3C-SiC (F-43m), B on C's site next to P on Si's site, in its lowest form at each charge by HSE (remark: not checked against measurements) -> relaxation volume in charge state 0 2.4 Å3, formation energy sensitivity to equibiaxial tensile strain in the (001) plane for the defect with charge 0, ∂E_form/∂ε -46 meV/%, strain derivative of the defect formation energy for uniaxial stress along [110] (tensile strain positive), charge state 0, minimum over defect orientations -25 meV/%, highest slope of formation energy vs. tensile strain among defect orientations, uniaxial stress along [110], charge 0 -23 meV/%
orthorhombic hafnium(IV) oxide (Pca2_1), O interstitial, lowest-energy configuration for each charge state by HSE (remark: not checked against measurements) -> relaxation volume ΔV_rel of the -2 charge state, Fermi energy at the valence band edge 7.8 Å3, relaxation volume in charge state -2 with the Fermi level at the conduction band minimum 5.0 Å3, gradient of formation energy against tensile biaxial strain, (001) plane, charge -2, p-type limit (EF at VBM) -26 meV/%, formation energy strain slope, uniaxial tension ∥ [100], q = -2, EF − E_VBM = 0 27 meV/%